Calculated properties

Calculations on the a-Ga0.9Hf0.1O1.33N0.15/Ge insulator-semiconductor interface with r2SCAN meta-GGA (remark: a learned potential made the glass; this method failed its lab check) yield a ρ (insulator) of 5.635 g/cm^3 and an insulator's high-frequency relative permittivity ε∞ of 3.754.
With r²SCAN+rVV10, we obtain for the W (110)–PtSi (210) (MnP structure) interface a work of separation of 3.74 J/m^2, an interfacial work of adhesion (bounded above by 2γ of the metal) of 3.74 J/m^2, a wetting angle θ of 93 ° and an interfacial distance of 1.89 Å.
With HSE06 hybrid DFT, we obtain for As substituting for Si at the Pt2Si(001)/Si(001) interface (1.69·10¹⁴ at./cm²) (remark: the Fermi level reaches a band edge; an idealized interface; the same calculation in r2SCAN failed its lab check) an electron Schottky barrier height of 0.00 eV and a p-type Schottky barrier height of 1.15 eV.
With r²SCAN+rVV10 with dielectric-dependent hybrid r²SCAN band edges, we obtain for F-43m AgI(110) on I-42d CuInTe2(110) (remark: not checked against measurements) a barrier height for holes going from AgI to CuInTe2 of -1.33 eV and a barrier height for electrons going from CuInTe2 to AgI of 0.85 eV.
Calculations on a fcc Ag (100)/zinc-blende ZnTe (100) junction with r²SCAN+rVV10 (remark: this method failed a lab check: work of separation) yield a work of separation of 0.91 J/m^2.
With r²SCAN with HSE06 band edges, we obtain for V2H in contact with GaN (0001) (remark: this method failed its lab check) a Schottky barrier height for electrons of 0.97 eV and a Schottky barrier height for holes of 2.18 eV.
With r²SCAN with HSE06 band edges, we obtain for Bi in contact with H-terminated diamond (100) (remark: this method failed its lab check) a Schottky barrier height for electrons of 4.89 eV and a Schottky barrier height for holes of 0.40 eV.
With r²SCAN+rVV10 with HSE06 band edges, we obtain for Pm-3m ZrRu(100) on R-3 CrBr3(0001) (remark: this method failed a lab check: a barrier's change between two metals on one substrate) a Schottky barrier height for electrons of 0.98 eV and a Schottky barrier height for holes of 2.02 eV.